DFT results

amorphous InGaZnO4, O atom (neighbours Ga at 1.87 Å (which has 4 O), Zn at 1.92 Å (3 O), Zn at 2.08 Å (4 O), Zn at 2.19 Å (5 O)), pristine structure from quench run 8; r2SCAN meta-GGA (remark: not checked against measurements; a learned potential made the glass); initial-state ΔBE(O 1s) vs. the O mean in the defect-free film 0.47 eV